DFT results

With DFT-PBEsol, we obtain for Ge diffusion along the Σ7 (21-30)[0001] symmetric tilt grain boundary in hcp Ru (remark: the same calculation in r2SCAN missed its lab check; may depend on the cell's width) an activation energy in the easiest direction minus the bulk's of -2.25 eV and an activation energy in the easiest direction minus the bulk's, plus the segregation energy of -3.53 eV.

With DFT-r2SCAN, we obtain for grain boundary diffusion of Ru along the Σ5 (310)[001] symmetric tilt grain boundary in fcc Ir (remark: this method missed its lab check; not relaxed in its magnetic state) an activation energy in the easiest direction minus the bulk's of -2.05 eV and an activation energy in the easiest direction minus the bulk's, plus the segregation energy of -2.12 eV.

With DFT-PBEsol, we obtain for Ti diffusion along the Σ5 (310)[001] symmetric tilt grain boundary in fcc Al (remark: the same calculation in r2SCAN missed its lab check; may depend on the cell's width) an activation energy in the easiest direction minus the bulk's of -0.91 eV and an activation energy in the easiest direction minus the bulk's, plus the segregation energy of -0.97 eV.

With RPBE, we obtain for self-diffusion along the symmetrical Σ9 (114)[1-10] tilt boundary in face-centered cubic gold (remark: the same calculation in r2SCAN missed its lab check; may depend on the cell's width) an activation energy in the easiest direction minus the bulk's of -0.32 eV.